Calculated properties

Formula, Symmetry, Case, Theory, Remark, Surface energy [J m⁻²]
Y2In, P63/mmc, (10-10) surface, r2SCAN meta-GGA, perhaps lowered by a distortion, 1.08
monoclinic Cs2PbBi2 (31-1), C2/m, -, r2SCAN+rVV10, -, 0.29
rhombohedral Ta6C3N (11-26), R3, -, r2SCAN meta-GGA, -, 2.90
tetragonal Pt5AgSi (113), P4/mmm, -, r2SCAN meta-GGA, -, 1.63
Dy2PtAl4Si2, I4/mmm, (114) surface, r2SCAN meta-GGA, -, 1.21
Mn2ScO5, Cmcm, (110) surface, r2SCAN meta-GGA, -, 0.72
rhombohedral CeIr3 (0001), R-3m, -, r2SCAN meta-GGA, -, 1.94
orthorhombic Pd2Te (150), Cmc2_1, -, r2SCAN meta-GGA, -, 0.48
GaN (11-20), -, -, r2SCAN+rVV10, -, 2.19
monoclinic ZnFeGe2O6 (110), C2/c, -, r2SCAN meta-GGA, -, 0.86
triclinic Ba17Cr12SnS36 (110), P1, -, r2SCAN meta-GGA, perhaps lowered by a distortion, 0.65
rhombohedral Bi16Sc15ZrS48 (100), R3, -, r2SCAN meta-GGA, -, 0.65
tetragonal ZrRhCu2 (111), I4/mmm, -, r2SCAN+rVV10, -, 2.27
Pd13Se2, P-1, (001) surface, r2SCAN meta-GGA, -, 0.91
MgAgSb, F-43m, (331) surface, r2SCAN meta-GGA, perhaps lowered by a distortion, 0.74
trigonal SrCd2As2 (10-11), P-3m1, -, r2SCAN meta-GGA, -, 0.45
tetragonal Ca8ZrTi7O24 (100), I4/m, -, r2SCAN meta-GGA, -, 1.31
tetragonal MgCdGe2P4 (110), I-4, -, r2SCAN+rVV10, -, 0.90
orthorhombic Co5Ga6 (001), Immm, no spin, DFT (PBEsol), -, 1.64
orthorhombic UPtZn (210), Pnma, -, r2SCAN meta-GGA, -, 1.23
monoclinic AgBiCl4 (11-1), P2/c, -, r2SCAN meta-GGA, -, 0.16
orthorhombic Ca2CdS3 (010), Fdd2, -, r2SCAN meta-GGA, -, 0.51
trigonal Mn2Co3Al (11-20), P-3m1, -, r2SCAN meta-GGA, -, 2.35
perovskite KZnF3 (211), -, -, r2SCAN+rVV10, -, 0.80
LiHgAsO4, Cmcm, (010) surface, r2SCAN meta-GGA, -, 0.29
cubic Sc2OsAu (110), Fm-3m, -, r2SCAN+rVV10, -, 1.81
cubic Ta4Ni2C (331), Fd-3m, no spin, r2SCAN meta-GGA, -, 3.17
monoclinic ScTeSe4 (310), C2/m, -, rev-vdW-DF2, -, 0.24
Cu16GaAl15Se16S16, C2, (20-3) surface, r2SCAN meta-GGA, -, 0.54
tetragonal Pt2Si (101), -, -, r2SCAN meta-GGA, -, 1.41
rhombohedral SnNb(PO4)3 (11-23), R3c, -, r2SCAN meta-GGA, may be polar, 1.35
tetragonal BaCa7Ti8O24 (101), I-4m2, -, r2SCAN meta-GGA, -, 1.22